Computed values

| Crystal | Space group | System | Method | Remark | Result |
|---|---|---|---|---|---|
| gaseous W(NtBu)(NMe2)2 | - | name: (tert-butylimido)bis(dimethylamido)tungsten | G0W0@ωB97X-D3(BJ)//ωB97X-D3(BJ) | not checked against measurements | vertical ionization energy from occupied level 7 (counted from the HOMO, degenerate levels as one) 12.0 eV; vertical ionization energy from occupied level 8 (counted from the HOMO, degenerate levels as one) 12.4 eV; vertical ionization energy from occupied level 9 (counted from the HOMO, degenerate levels as one) 12.9 eV; vertical ionization energy from occupied level 10 (counted from the HOMO, degenerate levels as one) 13.0 eV; vertical ionization energy from occupied level 11 (counted from the HOMO, degenerate levels as one) 13.4 eV; vertical ionization energy from occupied level 12 (counted from the HOMO, degenerate levels as one) 13.8 eV |
| monoclinic HfO2 | P21/c, #14 | Sr_Hf-Li_i complex, charge 0, spin 1/2, about C1 symmetry, nucleus: O with 1 O at 2.11 Å and 4 Hf at 2.17 to 2.70 Å, with the most spin | HSE | this charge is never the stable one | isotropic hyperfine parameter a for ¹⁷O -79.6 MHz; ¹⁷O dipolar hyperfine coupling T (A∥ = a_iso + 2T) -88.4 MHz; C_Q(¹⁷O) -8.39 MHz; EFG asymmetry parameter η 0.14; spin-up minus spin-down electron count in the atom's Voronoi cell 0.541 electrons; s-projected spin magnetization within the atom's PAW sphere 0.013 electrons |
| pristine rutile GeO2(110) after substitution of 2 Br for each of 5.6 O/nm² | - | removal of one surface atom as GeBr4(g), periodic surface cell, 1.07 nm² in area | HSE06//r2SCAN+rVV10 | not checked against measurements; a rebuilt layer, which a real surface needn't reach; an upper bound; sensitive to the slab's thickness | minimum removal energy over the sites sampled, any ligands coming from the surface -0.13 eV |
| RhCp(CO)2 + PH3 → Rh(PH2)(CO)2 + CpH (gas phase) | - | - | ωB97X-D3(BJ) | - | S(TS) − S(separated reactants) at 298 K and 1 bar on the singlet spin surface -156.2 J/(mol K); zero-point energy correction to the activation enthalpy from separated reactants (singlet pathway) -2.5 kJ mol⁻¹ |
| gallium zinc oxide (amorphous, 1 Ga per 5 Zn) | - | O atom (neighbours Ga at 1.84 Å (which has 3 O), Ga at 1.88 Å (4 O), Zn at 2.05 Å (4 O); 2.51 Å from the defect) at an O vacancy (charge +1; the missing O was bonded to 1 Ga and 3 Zn; nearest metals Ga at 1.7 Å, Zn at 2.0 Å, Zn at 2.6 Å, Zn at 2.8 Å and Ga at 3.2 Å) | LAK on r2SCAN geometries | not checked against measurements; a learned potential made the glass; this form is never the stable one in HSE06 | one-third of the trace of the ¹⁷O hyperfine tensor -40.3 MHz; smallest-magnitude ¹⁷O A-tensor principal component -23.8 MHz; principal value of A(¹⁷O) with the second-largest magnitude -24.3 MHz; largest-magnitude ¹⁷O A-tensor principal component -72.9 MHz |
| NH2/NH-terminated β-Si3N4(0001) (6.0 and 6.0 nm⁻², respectively) | - | etch step (*N)2SiF2 + HCl(g) → (*N)SiClF2 + *NH (HCl breaking the Si-N back bond; once the site has reacted with 1 HF; the site also has a dative bond to *NH2), periodic surface cell, 1.50 nm² in area | transition-state theory on ωB97M-V//r2SCAN+rVV10 | r2SCAN+rVV10 missed its lab check on barriers; a higher saddle may lie on the way; a lower path may exist | log10 of the rate of passing over the activation barrier in s⁻¹ per available site, gas reactant at 1 Torr, 250 °C -17.5; log10 of the rate of passing over the activation barrier in s⁻¹ per available site, gas reactant at 1 Torr, 600 °C -9.7; log10 of the rate constant (s⁻¹) from the adsorbed state at 25 °C -35.1; log10 of the rate constant (s⁻¹) from the adsorbed state at 250 °C -14.7; log10 of the rate constant (s⁻¹) from the adsorbed state at 600 °C -3.8 |
| a free-standing (101) film of 6 cation layers cut from tetragonal (P42/nmc) Hf0.5Zr0.5O2 | - | indexed on a 3.6 × 3.6 × 5.2 Å cell, Hf and Zr in alternate planes, with 2 H2O taken up on each face, doped with 2 La for Hf and 1 O vacancy per 45 Å² cell, dopants in the second cation layer at the face with the higher vacuum level before doping | LDA on r2SCAN+rVV10 geometries | the same calculation in r2SCAN+rVV10 missed its lab check; the doped film is only metastable with the dopants in the middle | E_seg vs. slab center (negative favors segregation) -0.288 eV per La |
| R-3c α-Ga2O3 with 1.56% Ce_Ga (Ce concentration 6.5×10²⁰ cm⁻³) | - | neutral dopants in a periodic supercell, undoped r2SCAN lattice parameters, without SOC | LAK on r2SCAN geometries | not checked against measurements; dopant states pin the Fermi level, so the carrier count is an estimate | cerium character of the conduction band edge 0.7 %; minority-spin CBM minus majority-spin CBM 0.004 eV |
| CH3CH2I(ads) → C2H5(ads) + I(ads) on Ir(111) at an I precoverage of 4.8 nm⁻² | - | slab area 1.03 × 10⁻¹⁴ cm² per cell | harmonic transition-state theory on optB88-vdW//rev-vdW-DF2 | the same calculation in rev-vdW-DF2 missed its lab check on clean surfaces' barriers; any barrier to entering the layer is left out; further bonds break past the saddle | log10 of the reactive uptake coefficient at 300 °C, excluding site blocking by the layer -0.8 |
| reaction Ru(acac)(CO)2* → Ru(acac)(CO)* + CO* on Al/Ru-terminated RuAl(110) | - | acac: acetylacetonate | harmonic transition-state theory on optB88-vdW//rev-vdW-DF2 | the same calculation in rev-vdW-DF2 missed its lab check on barriers | log10(k_f/s⁻¹) at 200 °C 6.1; log10(k_f/s⁻¹) at 300 °C 7.1; log10(k_f/s⁻¹) at 400 °C 7.8; log10 of the backward rate constant in site⁻¹ s⁻¹ at 300 °C and unit coverages 5.0 |
| Al–CH3CH(CH2)CH3 bond scission in surface-bound Al(CH3CH(CH2)CH3)3, yielding Al(CH3CH(CH2)CH3)2* and CH3CH(CH2)CH3*, on Al/Ni-terminated NiAl(110) with a coadsorbed PF3 layer of 1.8 per nm² | - | slab area 1.64 × 10⁻¹⁴ cm² per cell | RPBE//rev-vdW-DF2 | the saddle has no imaginary mode on a rigid slab | transition-state energy relative to the gas-phase reactant 1.16 eV |
| a-HfAl2O5 | - | reaction Hf-O + NH3 → Hf-NH2 + H-O of one molecule with one Hf-O bond, one typical reaction site, bond length 2.12 Å, first shell of the attacked Hf: 6 O, of the leaving O: 2 Al and 1 Hf at 117° and 132° to the bond | r2SCAN+rVV10 | a learned potential made the glass; the attacked bond doesn't fully break | computed supercell bandgap at the Γ point in the transition state 4.58 eV; computed product-state energy gap of the cell at the Gamma point 4.64 eV |
| F-transfer step from adsorbed PFO to the Co(0001) surface, PFO* → PO* + F* | - | - | optB88-vdW//rev-vdW-DF2 | not checked against measurements | reaction energy for separately adsorbed reactants and products -0.08 eV |
| shorted metal-ferroelectric-metal structure of Pca2_1 Hf0.5Zr0.5O2(001) with Ta-terminated TaN(111) as top and bottom electrodes | - | 8 cation planes thick, ordered alloy, rock-salt TaN strained to fit the film, abrupt single-domain model, polarization counted from cubic fluorite, with 1 O added for each outermost cation at its top interface | r2SCAN+rVV10 | not checked against measurements; an electrode reconstructed; such voltages were far off in lab checks, mostly with the wrong sign | built-in potential difference at zero D field (electron SBH, top minus bottom) -0.58 V |
| gas-phase dissociative ionization e⁻ + BMe2(NHtBu) → BMe(NHtBu)⁺ + CH3 + 2 e⁻ | - | - | CCSD(T)//ωB97X-D3(BJ) | not checked against measurements | 0 K thermochemical threshold energy 9.89 eV |
| Ge | - | C_Ge-C_Ge complex, spin magnetic moments of 1 and 0 μB in charge states -1 and -2, respectively | HSE | the spin is unsure; the pair isn't bound at some charges; such values missed their lab check | emission linewidth at 0 K for hole capture by the -2 charge state 0.11 eV |
| solid Zn(C12H28NP2Te2)2 (C12H28NP2Te2 has SMILES CC(C)P(=[Te])(N=P([Te-])(C(C)C)C(C)C)C(C)C) | - | molecular crystal in the P21/c structure, primitive cell of 4 formula units | rev-vdW-DF2 | this method missed its lab check on differences between like compounds; this functional's sublimation energies depend on the pseudopotentials | electronic sublimation energy (no vibrational corrections) 227.2 kJ mol⁻¹; enthalpy of sublimation at 298 K, estimated as the static sublimation energy minus 2RT 222.2 kJ mol⁻¹; E_coh (relative to isolated molecules at the in-crystal geometry) 234.5 kJ mol⁻¹; molecular relaxation energy (gas-phase minimum minus isolated molecule at its crystal geometry) -7.3 kJ mol⁻¹ |
| indium zinc oxide (amorphous, 1 In per 1 Zn) | - | 11 O atoms (those within 4 Å of the defect) at interstitial H (charge -1; as H on metal; nearest metals Zn at 1.6 Å, Zn at 1.7 Å, In at 3.3 Å, Zn at 3.5 Å and In at 3.6 Å) | r²SCAN | not checked against measurements; a learned potential made the glass; usually not the lowest form at this charge; without the cell's charged background, about 0.2 eV higher per unit of positive charge | mean initial-state ΔE_B(O 1s) relative to the same atoms with no defect -0.12 eV |
| MgO | - | Pd_Mg center, charge -1, spin 1/2, about D4h symmetry, nucleus: O with 5 Mg at 1.92 to 2.08 Å and 1 Pd at 2.38 Å, 2.38 Å from the atom with the most spin, mean of 2 alike | PBEsol on HSE06 geometries | - | isotropic hyperfine parameter a for ¹⁷O 6.47 MHz; ¹⁷O dipolar hyperfine coupling T (A∥ = a_iso + 2T) -0.07 MHz; C_Q(¹⁷O) 0.56 MHz; spin-up minus spin-down electron count in the atom's Voronoi cell -0.006 electrons |
| gallium zinc oxide (amorphous, 5 Ga per 1 Zn) | - | O atom (bonded to 3 Ga; 3.76 Å from the defect) at interstitial H (charge +1; as a hydroxyl; nearest metals Ga at 2.4 Å, Ga at 2.4 Å, Ga at 2.8 Å, Zn at 2.9 Å and Ga at 3.0 Å) | r²SCAN | such values missed their lab check; a learned potential made the glass | nuclear quadrupole coupling constant C_Q of ¹⁷O 5.32 MHz; EFG asymmetry parameter η 0.30 |
| reaction Hf(NH2)CpCl3* → Hf(NH2)CpCl2* + Cl* on Hf/N-terminated HfN(100) | - | - | rev-vdW-DF2 | - | stretched Hf-Cl bond length in the TS geometry (bond breaking) 3.18 Å; ν_imag of the transition state (magnitude, slab frozen) 84 cm⁻¹; q_Bader(ads) at the TS -1.21 e; ZPVE correction to the forward barrier height 0.00 eV |
| oxygen vacancy near the a-Al2O3/β-Ga2O3(-201) interface | - | site 1.1 Å inside β-Ga2O3, measured from interface 1, coordinated by 3 Ga | HISS | one site in one model; a metastable level in HSE06; not converged with the cell's size; the same calculation in HSE06 missed its lab check | (+2/+1) charge transition level above the VBM of β-Ga2O3 3.54 eV |
| F-terminated m-ZrO2(-111) (18.0 F nm⁻²) | - | reaction Zr(dmae)3* + F* → Zr vacancy + ZrF(dmae)3(g) (dmae = 2-dimethylaminoethoxide) at a top Zr atom (originally bonded to 6 F; already out on the surface, 6.4 Å from its lattice site), rebuilt surface, 1.33 nm² simulation cell | HSE06-D3(BJ)//r2SCAN+rVV10 | not checked against measurements; crowded by its periodic images; includes a rearrangement of the surface; the surface has many rebuilt forms, and lower ones may exist; the surface is metastable, as it has a lower form | desorption energy (E_des) of the etch product 4.32 eV |
| α-quartz SiO2 | P3221, #154 | Cd_Si center, charge +2, spin 2, about C2 symmetry, nucleus: O with 1 Si at 1.68 Å and 1 Cd at 2.13 Å, with the most spin, mean of 4 alike | HSE | a lower, rearranged state exists; the ground state is unsure | atomic p spin population ρ_p (PAW sphere) 0.692 electrons |
| Mo(110) surface with a 1/2 ML (2×1) oxygen overlayer in threefold sites | - | C atom (in C12H10Co2O6; bonded to H, C and 2 Co) of reacted dicobalt hexacarbonyl tert-butylacetylene (rearranged), adsorption density 0.55 nm⁻² | r2SCAN ΔSCF on r2SCAN+rVV10 geometries | its lab check passed, but had no case like this; other products may be lower | binding energy of the C 1s photoemission line (zero at the Fermi level, calibrated using one measured line) 283.99 eV |
| V_N near the interface of coherently strained Al0.5Ga0.5N on GaN(0001) | - | 3.5 Å into the Al0.5Ga0.5N from interface 1, the Ga-face (0001) of GaN against Al0.5Ga0.5N, site bonded to 2 Al + 2 Ga | TASK | one site in one model; shallow levels aren't counted | equilibrium charge state with E_F = E_VBM of GaN 3 e; thermodynamically stable charge state at E_F = E_CBM in GaN 0.00 e |
| interstitial O in a non-crystalline In-Ga-Zn mixed oxide (In:Ga:Zn = 4:2:3 by moles of metal) | - | - | HISS | a learned potential made the glass; not checked against measurements; it may sooner change its charge at most sites; a lower hop is often missed | standard deviation over sites of the lowest single-hop barrier (charge 0, the O-O bond passes to another pair of O) 0.25 eV |
| HfO2 (tetragonal, P42/nmc) with [La] = 6.25% of cation sites, compensating [V_O] = 1.56% of O sites and the dopants filling consecutive cation planes normal to the FE-phase b axis one by one | - | relaxed lattice, Hf30La2O63 simulation cell | r2SCAN+rVV10 | this method missed its lab check; the tetragonal cell is distorted, and is tetragonal only on average | ΔE relative to the polar Pca2_1 phase 30.1 meV per formula unit |
| amorphous HfO2 on an amorphous InGa3Zn2O8 substrate | - | added Sn atom (bonded to 6 O at 1.92 to 2.28 Å; 2.3 Å into the amorphous InGa3Zn2O8 from the interface) at Sn on Ga's site with added H (charge +2; 2.3 Å into the amorphous InGa3Zn2O8 from the interface) in a stack | HSE06 ΔSCF | atoms' shifts narrowly missed their lab check; one small model of the interface; includes a wider rearrangement of the stack; atoms move off their sites | Sn 3d5/2 core level to amorphous InGa3Zn2O8 VBM energy separation (calibrated to one measured peak) 484.29 eV |
| GaP | F-43m, #216 | Ga PKA, 144-atom simulation box at 0 K, one trajectory at recoil energy 27.1 eV, 4 bonded P neighbours, knock-on along [-1 0.15 0.55] at 46° to the direction towards one of them, P atom 4.4 Å forward along the recoil axis and 1.1 Å off it | r2SCAN molecular dynamics | - | time of maximum E_pot 95.6 fs; distance of the primary knock-on atom (PKA) from its initial position when the potential energy is highest 4.19 Å; Ga–Ga distance of closest approach in the simulation cell 1.92 Å; closest approach between any gallium atom and any phosphorus atom in the cell 1.75 Å; P–P distance of closest approach in the simulation cell 1.98 Å |
| the aqueous cleavage of the Zn-O bond of Zn(OH)(H2O)2-OGa(OH)2(H2O) (a cluster model of an oxide of In, Ga, Zn or Sn, such as IGZO or ITO) by HF2⁻ | - | 3 further explicit waters, etchant at 1 mol/L, a path on which the metal first binds the new group | ωB97M-V/SMD//B3LYP-D4 | this method missed its lab check; the change with temperature is unreliable; another path, with a much lower barrier, may be taken instead; rough, as its top isn't a saddle; the metal has fewer neighbors than in many solids, so may react far more easily than its film; the metal may hold too few waters; ωB97M-V's barriers on metals are below measured ones; forms with a further bridge, which can be much lower, were left out | largest free energy barrier at 80 °C measured from the reactants or any preceding minimum 26.4 kJ mol⁻¹; log10 of the Eyring rate constant per bond (s⁻¹) at 80 °C and 1 M etchant 9.0 |
| pristine GaN(10-10) | - | O atom (in HO2; bonded to O, and to Ga of the surface) of reacted H2O2 (split into HO2 (on Ga) and H (on N)), adsorption density 1.01 nm⁻² | PBEsol ΔSCF on r2SCAN+rVV10 geometries | not checked against measurements; other products may be lower; less sure, as electrons probably drifted into a level that the hole pulls down | chemical shift ΔE_b of the O 1s photoelectron line, referred to O attached to H and a second O in gas-phase H2O2 -4.15 eV |